1. Ca2TiTaO6 (space group P21/m, #11): r2SCAN+U single-crystal elastic constant C46 2.1 GPa
2. V4MoFe (space group P4/mmm, #123): DFT-r2SCAN Néel temperature 871 K, magnetic ordering temperature in the mean-field approximation 1400 K, Curie–Weiss temperature -2090 K, magnon band width 642 meV, highest magnon speed 140 km/s
3. KLiCdS2 (space group C2/m, #12): r2SCAN+rVV10 shifted to the HSE06 gap direct absorption onset at α = 1 μm⁻¹ 3.09 eV, theoretical absorption edge offset above Eg 0.06 eV, direct absorption onset at α = 10 μm⁻¹ 4.08 eV, direct optical absorption coefficient α at λ = 589 nm 0.00 per μm, ideal solar cell efficiency for a 0.5 μm thick absorber with direct absorption only 3.6 %
4. Cs3TlW2S8 (space group P-3m1, #164): r2SCAN+rVV10 electron band mass 1.40 m0
5. ScGaCr2O6 (space group R3, #146): r2SCAN+U magnitude of CQ(Ga) 12.2 MHz, max. NQR freq. (Ga) 6.08 MHz
6. Ba5P3H (space group P63/mcm, #193): r2SCAN+rVV10 energy separation ΔE to the next valence band 0.33 eV
7. TiHg2Cd (space group P4/mmm, #123): DFT-r2SCAN incompressibility 78 GPa
8. CH3N4NaO2 (space group P21/c, #14): r2SCAN+rVV10 me* (DOS) 12 m0, electron effective density of states (Nc) at 300 K 1e+21 cm^-3, energy separation to the next conduction band 0.00 eV, hole effective mass 7.5 m0, DOS effective mass m*_DOS (holes) 10 m0, valence-band effective DOS at 300 K 8.2e+20 cm^-3
9. Tl3IBr4 (space group Pmmn): r2SCAN+rVV10 average atomic basin volume of thallium from Bader analysis 34.0 Å³, average atomic basin volume of iodine from Bader analysis 43.3 Å³, average atomic basin volume of bromine from Bader analysis 39.2 Å³
10. AgPu2S4 (space group Fd-3m, #227): r2SCAN+rVV10 Vzz(Ag) 0.01 ×10²¹ V/m², Vzz(S) 4.13 ×10²¹ V/m², EFG asymmetry parameter η at the S site 0.07, magnitude of CQ(S) 6.94 MHz, max. NQR freq. (S) 3.47 MHz
11. Ca3Sn2S7 (space group Pbam): DFT-r2SCAN average Bader charge of Ca 1.56 e, average Bader charge of Sn 1.60 e, average Bader charge of S -1.13 e
12. C10H16N2O3S4 (space group C2/c, #15): r2SCAN+rVV10 shifted to the HSE06 gap refractive index for 589 nm light polarised parallel to the b-axis 1.76, real part of the refractive index at 589 nm with the electric field 50° off the a axis 1.93, refractive index (589 nm, 35° from c) 2.08
13. TaNiPtZn (space group F-43m, #216): DFT-r2SCAN L* value 77, CIE a* -1, colour coordinate b* 7, CIE 1976 a,b chroma 7
14. Y4PtSe3 (space group Cmmm, #65): DFT-HSE06 theoretical band-gap energy 0.0 eV
15. Mn3PdPt4 (space group Cmmm): DFT-r2SCAN bare plasma frequency ωpl 4.47 eV, square root of the mean-square Fermi velocity 4.93 ×10⁵ m/s, ρλ 14.0 ×10⁻¹⁶ Ω m², smallest intraband plasma frequency 4.01 eV, maximum Drude plasma frequency 4.71 eV, best-axis ρλ 12.4 ×10⁻¹⁶ Ω m²
16. BaPtWO6 (space group P312, #149): r2SCAN shifted to the HSE06 gap direct absorption onset at α = 1 μm⁻¹ 3.37 eV, theoretical absorption edge offset above Eg 0.09 eV, direct absorption onset at α = 10 μm⁻¹ 3.73 eV, direct optical absorption coefficient α at λ = 589 nm 0.00 per μm, ideal solar cell efficiency for a 0.5 μm thick absorber with direct absorption only 1.8 %